First-principles data

r2SCAN predicts that La2InH (space group P4/nmm, #129) (spin-orbit: if heavy) has a logarithmic average phonon frequency ω_log in r2SCAN, including any spin-orbit correction of 9.1 meV and a r2SCAN λ⟨ω²⟩ with spin-orbit correction where applied of 174 meV².

r2SCAN gives NbMoSi (space group Fmmm, #69) (spin-orbit: if heavy) a logarithmic average phonon frequency ω_log in r2SCAN, including any spin-orbit correction of 19.1 meV, a clean-limit λ_L (r2SCAN, SOC-corrected where applicable) of 63 nm, an intrinsic coherence length ξ_0 (r²SCAN, SOC-corrected where applicable) of 41 nm, a relative spread of the superconducting gap over the Fermi surface (r2SCAN, with any SOC correction) of 48 % and a r2SCAN λ⟨ω²⟩ with spin-orbit correction where applied of 370 meV².

r2SCAN predicts that ScTiNi2 (space group P4/mmm, #123) (spin-orbit: if heavy) has a logarithmic average phonon frequency ω_log in r2SCAN, including any spin-orbit correction of 11.8 meV, a clean-limit λ_L (r2SCAN, SOC-corrected where applicable) of 51 nm, an intrinsic coherence length ξ_0 (r²SCAN, SOC-corrected where applicable) of 77 nm, a relative spread of the superconducting gap over the Fermi surface (r2SCAN, with any SOC correction) of 36 %, a r2SCAN λ⟨ω²⟩ with spin-orbit correction where applied of 192 meV² and a depairing critical current density in the clean limit of 49 MA/cm².

r2SCAN gives Ba5O4 (space group Immm, #71) (spin-orbit: if heavy) a logarithmic average phonon frequency ω_log in r2SCAN, including any spin-orbit correction of 12.6 meV, a clean-limit London penetration depth of 92 nm, an intrinsic coherence length ξ_0 (r²SCAN, SOC-corrected where applicable) of 1862 nm and a r2SCAN λ⟨ω²⟩ with spin-orbit correction where applied of 133 meV².